Computed values

GGA-PBE gives the (1 0 0) face of Ni2LuB2C (space group I4/mmm, no. 139) (3.5 Å thick film) an electron work function of 4.52 eV.
GGA-PBE gives a neutral N vacancy (site 3 of 6) in Ga2InN3 (space group P3m1, no. 156) (36-atom supercell, referenced to the pure elements) (remark: doubtful: it includes the strain energy of another functional's geometry) a defect formation energy of 0.97 eV.